DFT results

1. polar Pca2₁ ZrO2 containing Sc on 18.8% of cation sites together with compensating O-site vacancies on 4.69% of O sites, stress-free, one quasi-random Zr26Sc6O61 cell, single domain, axis 1 the long one and 3 along the polarization as counted from fluorite: r2SCAN+rVV10 (remark: not checked against measurements; a more distorted form of the stress-free polar phase is lower) d31 10.6 pm/V, d32 -6.9 pm/V, d15 5.8 pm/V, d24 31.8 pm/V